CuAuF6 (P21/c)
functional: r2SCAN shifted to the HSE06 gap
real part of the refractive index for E ∥ b at 589 nm: 1.79
refractive index at 589 nm nearly normal to the ab plane: 1.73
n(589 nm) at 10° from the a axis: 1.77

orthorhombic Nd3TaO7 (neodymium tantalum oxide) (#63)
functional: r2SCAN shifted to the HSE06 gap
refractive index at 589 nm for light polarized along a: 2.10
real part of the refractive index for E ∥ b at 589 nm: 2.09
index of refraction along c at a wavelength of 589 nm: 2.07

triclinic C9H14F6N3P (#2)
functional: r2SCAN+rVV10 shifted to the HSE06 gap
n(589 nm) at 14° from the a axis: 1.54
n (λ = 589 nm, E at 25° to b): 1.60
refractive index at 589 nm at 44° to the c axis: 1.61

trigonal Sr2H3Br (#164)
functional: r2SCAN shifted to the HSE06 gap
n_o(589 nm): 2.05
index of refraction along c at a wavelength of 589 nm: 1.98

monoclinic Ba3U4O12 (barium uranium oxide) (#12)
functional: r2SCAN+U shifted to the HSE06 gap
real part of the refractive index for E ∥ b at 589 nm: 2.09
n(589 nm) at 66° from the a axis: 2.23
refractive index at 589 nm at 21° to the c axis: 2.29

CaAl2B28 (P1)
functional: r2SCAN shifted to the HSE06 gap
n (λ = 589 nm, E at 15° to b): 3.14
refractive index at 589 nm at 19° to the c axis: 3.18
n(589 nm) at 30° from the a axis: 3.26

monoclinic C5H8N2O3 (#4)
functional: r2SCAN+rVV10 shifted to the HSE06 gap
refractive index at 589 nm at 42° to the c axis: 1.53
n(589 nm) at 42° from the a axis: 1.65
real part of the refractive index for E ∥ b at 589 nm: 1.80

ZnMn2GaO6 (P1)
functional: r2SCAN+U shifted to the HSE06 gap
n(589 nm) at 21° from the a axis: 2.55
refractive index at 589 nm at 11° to the c axis: 2.77
n (λ = 589 nm, E at 27° to b): 3.01

monoclinic Cu3(TeO3)2I2 (#12)
functional: r2SCAN+rVV10 shifted to the HSE06 gap
n(589 nm) at 44° from the a axis: 2.01
refractive index at 589 nm at 29° to the c axis: 2.50
real part of the refractive index for E ∥ b at 589 nm: 2.67

tetragonal Fr4PuO5 (francium plutonium oxide) (#79)
functional: r2SCAN+rVV10 shifted to the HSE06 gap
n_o(589 nm): 1.98
index of refraction along c at a wavelength of 589 nm: 1.90

triclinic C9H7N3OS (#2)
functional: r2SCAN+rVV10 shifted to the HSE06 gap
n (λ = 589 nm, E at 42° to b): 1.54
n(589 nm) at 10° from the a axis: 2.09
refractive index at 589 nm at 24° to the c axis: 2.59

trigonal Rb-K-Na-Bi compound Rb3KNa2Bi2 (#156)
functional: r2SCAN+rVV10 shifted to the HSE06 gap
n_o(589 nm): 3.24
index of refraction along c at a wavelength of 589 nm: 3.21

SrV2O4 (Pmmn)
functional: r2SCAN+U shifted to the HSE06 gap
refractive index at 589 nm for light polarized along a: 2.39
real part of the refractive index for E ∥ b at 589 nm: 1.98
index of refraction along c at a wavelength of 589 nm: 2.09

orthorhombic K2VAs2 (potassium vanadium arsenide) (#72)
functional: r2SCAN+rVV10 shifted to the HSE06 gap
refractive index at 589 nm for light polarized along a: 2.59
real part of the refractive index for E ∥ b at 589 nm: 2.53
index of refraction along c at a wavelength of 589 nm: 3.46

triclinic ZnInGaTe2S2 (#1)
functional: r2SCAN+rVV10 shifted to the HSE06 gap
n(589 nm) at 7° from the a axis: 2.88
n (λ = 589 nm, E at 44° to b): 2.95
refractive index at 589 nm at 26° to the c axis: 3.15

FrAsCl6 (C2/c)
functional: r2SCAN+rVV10 shifted to the HSE06 gap
refractive index at 589 nm at 35° to the c axis: 1.94
real part of the refractive index for E ∥ b at 589 nm: 1.95
n(589 nm) at 49° from the a axis: 1.97

rhombohedral Ca2AcBiO6 (calcium actinium bismuth oxide) (#146)
functional: r2SCAN shifted to the HSE06 gap
n_o(589 nm): 2.07
index of refraction along c at a wavelength of 589 nm: 2.03

C5H7BrO2 (P212121)
functional: r2SCAN+rVV10 shifted to the HSE06 gap
refractive index at 589 nm for light polarized along a: 1.69
real part of the refractive index for E ∥ b at 589 nm: 1.73
index of refraction along c at a wavelength of 589 nm: 1.66

monoclinic Cu2Ga2TeSe3 (#5)
functional: r2SCAN shifted to the HSE06 gap
refractive index at 589 nm at 52° to the c axis: 3.33
real part of the refractive index for E ∥ b at 589 nm: 3.38
n(589 nm) at 25° from the a axis: 3.41

wolframite-type GaTaO4 (P2/c)
functional: r2SCAN shifted to the HSE06 gap
real part of the refractive index for E ∥ b at 589 nm: 2.08
n(589 nm) at 24° from the a axis: 2.13
refractive index at 589 nm at 23° to the c axis: 2.17

trigonal CsPm(SO4)2 (#147)
functional: r2SCAN shifted to the HSE06 gap
n_o(589 nm): 1.56
index of refraction along c at a wavelength of 589 nm: 1.57

rhombohedral BiScO3 (bismuth scandium oxide) (#161)
functional: r2SCAN shifted to the HSE06 gap with spin–orbit coupling
n_o(589 nm): 2.45
index of refraction along c at a wavelength of 589 nm: 2.38

KErMgCl6 (P-31c)
functional: r2SCAN+rVV10 shifted to the HSE06 gap
n_o(589 nm): 1.68
index of refraction along c at a wavelength of 589 nm: 1.66

monoclinic K2LaSbTe4 (#10)
functional: r2SCAN+rVV10 shifted to the HSE06 gap
refractive index at 589 nm nearly normal to the ab plane: 3.21
n(589 nm) at 4° from the a axis: 4.06
real part of the refractive index for E ∥ b at 589 nm: 4.32